{"formula": "BaPt", "sg": "P63/mmc", "case": "(11-20) surface, 5.0 Å film", "xc": "SCAN", "E_surf [J m⁻²]": 0.57}
{"formula": "(0 1 0)-oriented BaZn₂Sb₂ surface", "sg": "Pnma", "case": "slab thickness = 9.0 Å", "xc": "r²SCAN+D3(BJ)", "E_surf [J m⁻²]": 0.66}
{"formula": "Ca4SnP", "sg": "P4/mmm", "case": "(101) surface, 12.3 Å film", "xc": "r²SCAN", "E_surf [J m⁻²]": 0.54}
{"formula": "(1 1 0)-oriented Ti₃TaCoAl₅ surface", "sg": "P4mm", "case": "slab thickness = 7.9 Å", "xc": "PBEsol", "E_surf [J m⁻²]": 2.02}
{"formula": "AlBN2", "sg": "Pc", "case": "(010) surface, 16.9 Å film", "xc": "SevenNet-0 (machine-learned potential)", "E_surf [J m⁻²]": 1.83}
{"formula": "(1 0 0)-oriented Si₃C₂Ge surface", "sg": "Pmn2₁", "case": "slab thickness = 6.2 Å", "xc": "r²SCAN", "E_surf [J m⁻²]": 1.68}
{"formula": "(1 0 0)-oriented TiCo₂Al₂ surface", "sg": "I4mm", "case": "slab thickness = 11.2 Å", "xc": "HSE06", "remark": "doubtful: it includes the strain energy of another functional's geometry", "E_surf [J m⁻²]": 1.12}
{"formula": "(1 1 0)-oriented YSc₂Ni₃ surface", "sg": "P4/mmm", "case": "slab thickness = 4.5 Å", "xc": "PBEsol", "E_surf [J m⁻²]": 1.23}
{"formula": "(1 1 0)-oriented MgW₄Ir₅ surface", "sg": "P4/mmm", "case": "slab thickness = 5.9 Å", "xc": "PBEsol", "E_surf [J m⁻²]": 3.38}
{"formula": "RuIr", "sg": "P-3m1", "case": "(10-10) surface, 7.0 Å film", "xc": "WC", "remark": "doubtful: it includes the strain energy of another functional's geometry", "E_surf [J m⁻²]": 3.06}
{"formula": "(1 1 0)-oriented ScTiIrNi surface", "sg": "F4̄3m", "case": "slab thickness = 6.6 Å", "xc": "HSE06", "remark": "doubtful: it includes the strain energy of another functional's geometry", "E_surf [J m⁻²]": 1.63}
{"formula": "(1 0 0)-oriented Ca₂Sc₂Sb₂P surface", "sg": "I4/mmm", "case": "slab thickness = 4.8 Å", "xc": "r²SCAN", "E_surf [J m⁻²]": 0.63}
{"formula": "(0 0 1)-oriented Y₂Al surface", "sg": "Pnma", "case": "slab thickness = 14.1 Å", "xc": "r²SCAN", "remark": "doubtful: it includes the strain energy of another functional's geometry", "E_surf [J m⁻²]": 1.31}
{"formula": "YZr3", "sg": "P63/mmc", "case": "(0001) surface, 10.4 Å film", "xc": "mBEEF", "remark": "doubtful: it includes the strain energy of another functional's geometry", "E_surf [J m⁻²]": 1.38}
{"formula": "(1 1 0)-oriented Ru₂IrSi₃ surface", "sg": "P4/mmm", "case": "slab thickness = 10.4 Å", "xc": "TM", "remark": "doubtful: it includes the strain energy of another functional's geometry", "E_surf [J m⁻²]": 1.42}
{"formula": "(0 0 1)-oriented CsAuTe₂Se surface", "sg": "C2/c", "case": "slab thickness = 11.4 Å", "xc": "HSE06", "E_surf [J m⁻²]": 0.07}